Simulation summary

Compound & Space group & Case & Theory & Remark & Result \\
\hline
amorphous In-Ga-Zn oxide (In:Ga:Zn = 1:4:1) & - & In atom (neighbours O at 2.06, 2.11, 2.15, 2.16 and 2.25 Å; nearest metal Zn at 3.07 Å; 4.35 Å from the defect) at an O vacancy with one H 3.7 Å away (charge 0; as H on metal; the missing O was bonded to 3 Ga; the metals nearest to the vacant site are Ga at 1.5 Å, Zn at 2.1 Å, Ga at 2.6 Å, Ga at 3.1 Å and In at 4.0 Å) & HSE06 on r2SCAN geometries & not checked against measurements; a learned potential made the glass; this method's Ga and In couplings were 30 to 70% too small in two measured radicals; the isotropic part lacks core polarization; this form is never the stable one in HSE06 & isotropic hyperfine interaction with the indium-115 nucleus 46.3 MHz; ¹¹⁵In hyperfine coupling tensor principal component (smallest in magnitude) 43.9 MHz; ¹¹⁵In hyperfine coupling tensor principal component (intermediate in magnitude) 44.5 MHz; principal value of A(¹¹⁵In) with the largest magnitude 50.4 MHz \\
gaseous GeMe3(NCO) & - & name: (isocyanato)trimethylgermane & CCSD(T)//ωB97X-D3(BJ) & not checked against measurements; the ion is at best metastable & vertical detachment energy of the anion 0.92 eV \\
o-HfO$_{2}$ & Pca2$_{1}$ & Al$_{\mathrm{Hf}}$–N$_{\mathrm{O}}$ pair, charge +1, spin 1/2, on the O site with 3 Hf at a mean 2.10 Å, about C1 symmetry, nucleus: O with 1 Al at 1.93 Å and 2 Hf at 2.05 to 2.12 Å, 2.67 Å from the atom with the most spin & DFT-HSE06 & the electron may be partly the host's own & smallest-magnitude principal value of the ¹⁷O hyperfine tensor -2.09 MHz; principal component of A(¹⁷O) with the second-largest magnitude -2.24 MHz; ¹⁷O A-tensor eigenvalue of largest magnitude -11.5 MHz; A$_{iso}$^core(¹⁷O) 2.22 MHz \\
alpha-quartz SiO2 & P3221 & Ga on Si's site next to S on O's site, charge +2, spin 1/2, about C1 symmetry, nucleus: O with 1 S at 1.58 Å and 1 Si at 1.74 Å, 1.58 Å from the atom with the most spin & r2SCAN on HSE06 geometries & in a test radical the isotropic part was over 25% off the all-electron value & isotropic part of the ¹⁷O hyperfine tensor -30.2 MHz; uniaxial hyperfine constant b of the oxygen-17 nucleus (A∥ = a + 2b) -30.8 MHz \\
amorphous Ga-Zn oxide (Ga:Zn = 2:1) & - & O atom (bonded to 2 Ga and 1 Zn; 3.47 Å from the defect) at an O vacancy holding one H (charge +1; as H on metal; the missing O was bonded to 2 Ga and 2 Zn; nearest metals Zn at 1.9 Å, Ga at 1.9 Å, Zn at 2.4 Å, Ga at 2.4 Å and Zn at 3.4 Å) & DFT-r2SCAN & such values missed their lab check; a learned potential made the glass & nuclear quadrupole coupling constant C_Q of ¹⁷O 5.02 MHz; electric field gradient asymmetry parameter 0.21 \\
the reaction Cu(acac)2(g) + 3/2 [AlI3]2(g) + 5/2 H2(g) → CuAl(s) + 2 Al(acac)I2(g) + 5 HI(g) & - & acac: acetylacetonate & optB88-vdW//rev-vdW-DF2 & this method missed its lab check, putting depositions too far uphill & reaction energy (electronic) 0.48 eV; reaction free energy at 200 °C with each gas at 1 bar -1.06 eV; reaction free energy at 300 °C with each gas at 1 bar -1.34 eV; reaction free energy at 400 °C with each gas at 1 bar -1.62 eV \\
AlN & - & Mg$_{\mathrm{Al}}$–Mg$_{\mathrm{Al}}$ pair, charge -1, spin 1/2, about Cs symmetry, nucleus: N with 3 Al at 1.85 to 1.87 Å and 1 Mg at 2.06 Å, 3.12 Å from the atom with the most spin & DFT-HSE06 & - & a$_{iso}$(¹⁴N) 5.00 MHz; ¹⁴N anisotropic hyperfine constant b (A∥ = a + 2b) 4.23 MHz; ¹⁴N nuclear quadrupole coupling constant 0.44 MHz; asymmetry parameter η 0.76; net spin within the atom's Voronoi cell 0.079 electrons; s-projected spin magnetization within the atom's PAW sphere 0.003 electrons \\
H diffusion along the Σ7 (0001) twist grain boundary in hcp Ru & - & - & RPBE & the same calculation in r2SCAN missed its lab check & hydrogen interstitial migration energy in the [3$\bar{1}$$\bar{2}$0] direction 0.56 eV; hydrogen interstitial migration energy in the [$\bar{1}$5$\bar{4}$0] direction 0.56 eV \\
gas-phase abstraction SiH(N(CH3)2)3 + CH3 → Si(N(CH3)2)3 + CH4 & - & - & PBE0-D3(BJ)//ωB97X-D3(BJ) & the same calculation in ωB97M-V missed its lab check on activation energies & enthalpic barrier at 298 K from infinitely separated reactants along the doublet reaction path 19.1 kJ mol⁻¹ \\
3C-SiC & F$\bar{4}$3m & Zn$_{\mathrm{Si}}$ defect, 3C polytype, charge 0, spin 1, about C3v symmetry, nucleus: C with 4 Si at 1.88 to 1.89 Å, 2.95 Å from the atom with the most spin, mean of 3 alike & DD-PBE0 on HSE06 geometries & - & A$_{iso}$(¹³C) 2.86 MHz; dipolar part of the ¹³C hyperfine interaction, (A∥ − A$_{iso}$)/2 1.80 MHz; net spin within the atom's Voronoi cell 0.031 electrons \\
vitreous TiSi$_{2}$O$_{6}$ & - & one H2O molecule, guest stationary in the most stable position of one cell, its centre 2.46 Å from the nearest atom of the empty glass, nearest guest–host pair H–O at 2.10 Å & r2SCAN+rVV10 & a learned potential made the glass; bonds of the glass change & 7th highest harmonic vibrational wavenumber of the guest in the rigid glass 360 1/cm; 8th highest harmonic vibrational wavenumber of the guest in the rigid glass 210 1/cm; 9th highest harmonic vibrational wavenumber of the guest in the rigid glass 150 1/cm \\
LaCu2Si2 & I4/mmm & (110) top surface, current in that plane and perpendicular to [1-11], single crystal with fully diffuse surfaces & r2SCAN + a Boltzmann size-effect model & not checked against measurements; its bulk resistivity comes from a calculation that missed its lab check & ρ$_{film}$ (5 nm, 295 K) 24.7 μΩ-cm; ρ$_{film}$ (10 nm, 295 K) 19.0 μΩ-cm; ρ$_{film}$ (20 nm, 295 K) 15.9 μΩ-cm \\
α-Al$_{2}$O$_{3}$ & R$\bar{3}$c & C$_{\mathrm{O}}$–Si$_{\mathrm{Al}}$ pair, charge +1, spin 1, about C1 symmetry, nucleus: O with 4 Al at 1.86 to 1.99 Å, 2.68 Å from the atom with the most spin & PBEsol on HSE06 geometries & - & isotropic part of the ¹⁷O hyperfine tensor -11.1 MHz; uniaxial hyperfine constant b of the oxygen-17 nucleus (A∥ = a + 2b) -3.85 MHz; nuclear quadrupole coupling constant of ¹⁷O 2.02 MHz; net spin within the atom's Voronoi cell 0.048 electrons \\
tetrakis(dimethylamido)zirconium on clean Cu(100) & - & associative (non-dissociative) adsorption at 0.99 nm⁻² & r2SCAN+rVV10 & - & E$_{def}$(surface) 0.26 eV; adsorbate preparation energy 1.02 eV; interaction energy of adsorbate and substrate frozen in their adsorbed geometries -3.61 eV; ΔE$_{c}$,nl on adsorption (nonlocal dispersion term) -1.16 eV \\
SiH$_{2}$Cl$_{2}$* → SiH$_{2}$Cl* + Cl* on CoSi(100) (Co/Si-terminated) with 2.6 nm⁻² of preadsorbed acetylacetonate & - & 1.56 nm² cell, acac: acetylacetonate & optB88-vdW//rev-vdW-DF2 & not checked against measurements; it may split as it lands & Δ$_{r}$E for separately adsorbed species -0.38 eV \\
Si(100)-(2×1):H,OH with one of each on every dimer and all OH along the same edge of the row & - & N atom (in C12H31MoN4; bonded to C and Mo; one of 2 alike) of reacted Mo(NtBu)2(NMe2)2 (turned into C12H31MoN4 (with H from the slab, on O)), θ = 0.42 nm⁻² & PBEsol ΔSCF on r2SCAN+rVV10 geometries & its lab check passed, but had no case like this; the surface is metastable, as it has a lower form; other products may be lower; less sure, as electrons probably drifted into a level that the hole pulls down & N 1s core ionization energy (relative to the vacuum level of the surface with no adsorbate, calibrated using one experimental peak) 401.81 eV \\